DFT results

Formula  Space group  Method  ħω_p [eV]  Root-mean-square Fermi velocity [×10⁵ m/s]  ρλ [×10⁻¹⁶ Ω m²]  Minimum plasma frequency [eV]  max. plasma freq. [eV]  Product of resistivity and electron mean free path along the most favourable axis [×10⁻¹⁶ Ω m²]
Cu9Au2Zn  P4/mmm  r2SCAN  7.92  10.5  8.47  7.85  8.05  8.38
Cr2Pd4Pt3  C2/m  r2SCAN  3.15  2.21  12.8  2.94  3.51  10.8
LaMgPd4Sb2  R-3m  r2SCAN  4.05  5.84  18.7  1.99  4.76  14.1
Mn2Pd3In  Cmmm  r2SCAN  3.57  5.11  21.8  2.46  4.93  12.4
Sr2LaPtO6  P21/c  r2SCAN  0.54  0.74  136  0.48  0.58  122
LaCo2Al9  P6/mmm  r2SCAN  1.98  2.89  43.0  1.98  2.00  41.0
MgAlSi  P4/nmm  r2SCAN  7.11  9.95  10.4  4.54  8.09  8.34
Ag2AuSbTe4  P2/m  r2SCAN+rVV10  3.87  6.66  23.0  2.55  4.47  17.5
Ni2IrGa  P4/mmm  r2SCAN  5.20  4.32  8.56  5.12  5.24  8.55
BiInS2  P2  r2SCAN+rVV10  3.36  9.16  41.3  0.67  5.28  17.8
TiCu2P2  P-3m1  r2SCAN  2.46  4.29  37.4  2.14  2.99  25.7
Ni5RhIn3Sn3  Pmm2  r2SCAN  4.70  5.34  13.3  2.66  6.89  7.04
Ca3Pt4Zn4  Immm  r2SCAN  4.10  5.69  18.1  3.64  4.70  14.5
Y2CSb  P63/mmc  r2SCAN  4.42  7.61  21.2  0.76  5.38  14.4
IrCuZn4  Cmcm  r2SCAN  4.65  7.09  16.9  3.78  5.61  11.7
Y4Mg7Si6  C2/m  r2SCAN  2.35  3.41  33.4  1.71  3.01  22.6
Sr8MgGa2  C2/m  r2SCAN  1.42  2.69  71.5  1.38  1.50  65.7
Sr3In4Sn4  Immm  r2SCAN  3.88  7.10  25.6  2.79  4.56  17.3
Ag15Al4Sn  P4/mmm  r2SCAN  7.20  10.8  10.8  6.60  7.49  10.0
Tl2SrV3F12  C2/m  r2SCAN+U  0.75  1.45  152  0.03  1.30  51.5
Sr3Mg2Zn7  R-3m  r2SCAN  4.53  6.33  16.1  3.75  4.88  14.6
Ti2PtAgAl2  P-6m2  r2SCAN  3.64  4.29  17.1  3.04  4.60  11.4
MnNi4  I4/m  r2SCAN  5.51  4.24  9.86  5.46  5.60  8.44
UReB3  P63/mmc  r2SCAN  2.19  2.09  26.7  1.81  2.81  18.5